DFT results

| Crystal | Space group | Case | Method | Remark | Result | observed |
|---|---|---|---|---|---|---|
| LiMnF₄ | I4₁/amd, tetragonal | - | DFT (PBE) | not the ground state | maximum local spin moment 3.185 μB | - |
| Pt₄SiGe₃ | Pm, monoclinic | - | MACE-MPA-0 (machine-learned potential) | - | Voigt–Reuss–Hill shear modulus 48.21 GPa; Hill-averaged Young's modulus 131.1 GPa | - |
| Cd₂Zn₃O₅ | R3m, rhombohedral | - | PBE+D3(BJ) | doubtful: it includes the strain energy of another functional's geometry | ΔEf -1.20 eV per atom | - |
| FePt₃ | P4/mmm, tetragonal | (001) biaxial strain, ε = +2.25% | DFT (PBEsol) | - | lattice strain Δd/d0 of the (001) planes -2.767 % | - |
| TaCu₂Al | P4mm, tetragonal | - | DFT (PBE) | - | Debye temperature (elastic) 354.5 K | - |
| Al3PAs2 | P3m1 | at 4 GPa | GW (G0W0 from LDA) | - | calculated band gap 1.78 eV | - |
| zincblende GaBi | - | -1.6% uniaxial deformation along [001] | DFT (PBEsol) | - | calculated band gap 0.00 eV | - |
| BaSnO₂S | P4/mmm, tetragonal | - | DFT (PBEsol) | - | ρ 5.995 g/cm3; mean nearest-neighbour distance 2.362 angstrom; cell length a 4.225 angstrom; unit-cell edge length c 4.967 angstrom; mean distance d_avg of the 4 nearest atoms from the Sn site 2.112 angstrom | - |
| SnSi₅C₃Ge₃ | Cm, monoclinic | - | r2SCAN meta-GGA | - | volume per atom 15.9 Å³ per atom | - |
| Pb₅ZnS₅Se | P2, monoclinic | - | GLLB-SC | doubtful | CBM effective mass 0.32 mₑ | - |
| HfW2N3 | I4/mmm | - | DFT (PBEsol) | - | volume per atom 10.4 Å³ per atom | - |
| wurtzite LiBr | P63mc | - | DFT (PBE) | - | lowest ω_opt(Γ) (< 0 if imaginary) 45.70 1/cm; ε∞ (isotropic average) 2.745; direction-averaged n(0) 1.657; birefringence n∥ − n⊥ relative to the optic axis 0.012 | LiBr (Fm-3m): electronic permittivity 3.16, refractive index 1.784 (at 589 nm, 298 K) |
| HfZrTiN₃ | P3m1, trigonal | (0001) biaxial strain, ε = -1.5% | DFT (PBE) | - | volume per atom 11.0 Å³ per atom | - |
| La2BiAl3S9 | Cmmm | at 6 GPa | DFT (PBE) | - | volume per atom 19.2 Å³ per atom | - |
| Fe₃CoMn₃ | Cm, monoclinic | (100) biaxial strain, ε = +0.5% | DFT (PBEsol) | doubtful | DOS near EF (about ±0.2 eV) 1.554 states/eV per atom; E_strain 0.758 meV/atom; half-trace of the in-plane stress tensor (compression negative) 2.357 GPa | - |
| CuPt-type Ga₂AsSb | - | - | DFT (PBE) | doubtful | DOS near EF (about ±0.2 eV) 0.021 states/eV per atom | - |
| AuAg2Sn3 | Cmmm | - | DFT-LDA | - | DOS near EF (about ±0.2 eV) 0.379 states/eV per atom | - |
| W₄CrN₅ | I4/m, tetragonal | under 3 GPa pressure | DFT (PBEsol) | - | cell length a 6.829 angstrom; unit-cell edge length c 4.197 angstrom; ρ 14.55 g/cm3; mean nearest-neighbour distance 2.084 angstrom; mean distance d_avg of the 6 nearest atoms from the Cr site 2.058 angstrom | - |
| LuTaO₄ | P2/c, monoclinic | - | r²SCAN+D3(BJ)-ATM | - | calculated minimum direct energy gap 4.958 eV | - |
| YScGaN3 | P3m1 | - | DFT (PBE) | - | hole conductivity effective mass (directional harmonic mean) 0.635 mₑ | - |
| GaAlO₃ | R3c, rhombohedral | (0001) biaxial strain, ε = +0.8% | DFT (PBE) | - | volume per atom 9.5 Å³ per atom | - |
| WMoN₂ | Pmm2, orthorhombic | (010) biaxial strain, ε = +0.5% | DFT-LDA | - | longest N bond length in the first coordination shell 2.198 angstrom; lattice strain Δd/d0 of the (010) planes -0.357 % | - |
| B1 PbTe | - | - | GW (G0W0 from PBE) | - | calculated minimum direct energy gap 1.127 eV | smallest direct gap 0.32 eV (rocksalt, 300 K, direct) |
| ZrSi₃C₂Ge₂ | Pmm2, orthorhombic | - | PET-MAD-S 1.6 (machine-learned potential) | without LO-TO splitting | highest optical phonon frequency at Γ 832 1/cm | - |